When the (0001) facet of BiCdSbO₆ (P312) is calculated with band alignment in G0W0 (on r²SCAN's bands), the ionisation energy by G0W0 at the most stable face is 8.89 eV and the electron affinity by G0W0 is 6.47 eV. We ran band alignment in G0W0 (on r²SCAN's bands) on the (001) facet of KNa₃Ba₂O₄ (P2₁/m) and found that its ionisation energy by G0W0 at the most stable face is 3.25 eV and its electron affinity by G0W0 is -1.45 eV. We ran band alignment in G0W0 (on r²SCAN's bands) on the (010) facet of Ba₃AlO₃NHF (P2₁2₁2₁) and found that its ionisation energy by G0W0 at the most stable face is 4.32 eV and its electron affinity by G0W0 is -1.48 eV. We ran G0W0@r²SCAN, with the vacuum from r²SCAN on the (110) facet of BeCN₂ (I4̄2d) and found that its ionisation energy by G0W0 at the most stable face is 8.64 eV and its electron affinity by G0W0 at the most stable face is 1.37 eV. We ran band alignment in G0W0 (on r²SCAN's bands) on the (101̄0) facet of rubidium perchlorate (P3̄m1) (remark: about 1.0 eV less on a face of like energy; the crystal distorts in a learned potential) and found that its ionisation energy by G0W0 at the most stable face is 10.30 eV and its electron affinity by G0W0 at the most stable face is 0.23 eV. We ran band alignment in G0W0 (on r²SCAN's bands) on the (110) facet of KNaInAlF₆ (F4̄3m) and found that its ionisation energy by G0W0 at the most stable face is 7.20 eV and its electron affinity by G0W0 at the most stable face is -0.04 eV. We ran band alignment in G0W0 (on r²SCAN's bands) on the (0001) facet of K₆MgTa₂(PO₄)₆ (P3̄) and found that its ionisation energy by G0W0 at the most stable face is 7.43 eV and its electron affinity by G0W0 at the most stable face is 0.54 eV. When the (100) surface of RbLiO (Cmce) is calculated with band alignment in G0W0 (on r²SCAN's bands), the ionisation energy by G0W0 at the most stable face is 3.18 eV and the electron affinity by G0W0 is -1.88 eV. We ran band alignment in G0W0 (on r²SCAN's bands) on the (100) surface of CsLiO (Cmce) and found that its ionisation energy by G0W0 at the most stable face is 3.08 eV and its electron affinity by G0W0 is -1.30 eV. When the (001) surface of CaY2O4 (Pnma) is calculated with G0W0@r²SCAN, with the vacuum from r²SCAN, the ionisation energy by G0W0 at the most stable face is 7.33 eV and the electron affinity by G0W0 at the most stable face is 1.18 eV. We ran band alignment in G0W0 (on r²SCAN's bands) on the (110) surface of PbSn4O10 (P42/mnm) and found that its ionisation energy by G0W0 at the most stable face is 9.26 eV and its electron affinity by G0W0 is 6.83 eV. We ran band alignment in G0W0 (on r²SCAN's bands) on the (0001) surface of Li2MgO2 (P63/mmc) (remark: from the mean of two faces 1.9 eV apart; the crystal distorts in a learned potential) and found that its ionisation energy by G0W0 at the most stable face is 6.79 eV and its electron affinity by G0W0 at the most stable face is 0.01 eV. When the (101̄2) facet of PbYIO₆ (P3̄1c) is calculated with band alignment in G0W0 (on r²SCAN's bands) (remark: about 0.5 eV less on a face of like energy; a learned potential puts a cut that couldn't be used 0.33 J/m² lower; the crystal distorts in a learned potential), the ionisation energy by G0W0 at the most stable face is 7.71 eV and the electron affinity by G0W0 is 3.86 eV. We ran band alignment in G0W0 (on r²SCAN's bands) on the (0001) surface of Sr2(CN2)F2 (P63/mmc) and found that its ionisation energy by G0W0 at the most stable face is 7.06 eV and its electron affinity by G0W0 at the most stable face is 0.63 eV. When the (100) surface of Ba4Be3SiO6N2 (C2/m) is calculated with band alignment in G0W0 (on r²SCAN's bands), the ionisation energy by G0W0 at the most stable face is 2.43 eV and the electron affinity by G0W0 is -2.08 eV. When the (0001) facet of RbLaSi₂Te₂O₁₂ (P3̄) is calculated with band alignment in G0W0 (on r²SCAN's bands), the ionisation energy by G0W0 at the most stable face is 6.79 eV and the electron affinity by G0W0 at the most stable face is 0.21 eV. We ran band alignment in G0W0 (on r²SCAN's bands) on the (121) facet of post-aragonite strontium carbonate (remark: a learned potential puts a cut that couldn't be used 0.23 J/m² lower) and found that its ionisation energy by G0W0 at the most stable face is 7.87 eV and its electron affinity by G0W0 at the most stable face is -0.21 eV. We ran band alignment in G0W0 (on r²SCAN's bands) on the (110) facet of yttrium oxycarbonate (Cmcm) and found that its ionisation energy by G0W0 at the most stable face is 8.39 eV and its electron affinity by G0W0 at the most stable face is 1.41 eV. When the (100) facet of Ba₃Sr(O₂)₄ (Cmmm) is calculated with band alignment in G0W0 (on r²SCAN's bands) (remark: from the mean of two faces 0.3 eV apart; the crystal distorts in a learned potential), the ionisation energy by G0W0 at the most stable face is 6.31 eV and the electron affinity by G0W0 at the most stable face is 1.37 eV. When the (112̄0) facet of thulium formate (R3m) is calculated with band alignment in G0W0 (on r²SCAN's bands) (remark: 4f levels left out), the ionisation energy by G0W0 at the most stable face is 8.38 eV and the electron affinity by G0W0 at the most stable face is 0.90 eV. When the (0001) surface of Si9C9F (P-3m1) is calculated with band alignment in G0W0 (on r²SCAN's bands), the ionisation energy by G0W0 at the most stable face is 8.61 eV and the electron affinity by G0W0 is 5.90 eV. When the (111) facet of thenardite (sodium sulfate) is calculated with band alignment in G0W0 (on r²SCAN's bands) (remark: about 2.1 eV more on a face of like energy), the ionisation energy by G0W0 at the most stable face is 7.72 eV and the electron affinity by G0W0 is -1.62 eV. When the (011̄2) facet of beryllium carbonate (P3₁21) is calculated with band alignment in G0W0 (on r²SCAN's bands), the ionisation energy by G0W0 at the most stable face is 10.37 eV and the electron affinity by G0W0 at the most stable face is 0.30 eV. We ran G0W0@r²SCAN, with the vacuum from r²SCAN on the (001) facet of Cs₂Rb₂BaSrTh₂O₈ (C2/m) (remark: about 1.7 eV more on a face of like energy) and found that its ionisation energy by G0W0 at the most stable face is 2.65 eV and its electron affinity by G0W0 is -1.91 eV.